DFT results

1. PdPtCo<sub>2</sub> (space group Pmmm), -1.5% biaxial strain in the (001) plane: PET-OMat-S (machine-learned potential) cell volume per atom 13.0 Å³ per atom
2. Ti4CN3 (space group Cmmm), -2% biaxial strain in the (001) plane: r²SCAN cell volume per atom 9.4 Å³ per atom
3. InSbTe<sub>2</sub> (space group I4/mcm): PBEsol calculated density 6.807 g/cm³, nearest-neighbor distance averaged over all atoms 3.093 Å, unit-cell edge length a 7.970 Å, c-axis lattice parameter 7.553 Å, mean Sb-site bond distance (CN = 4) 2.980 Å
4. NbPt2S2Te4 (space group P3m1), +2% biaxial strain in the (0001) plane, other dimensions held: LDA density of electronic states g(E) within roughly 0.2 eV on either side of the Fermi level 0.610 states/eV per atom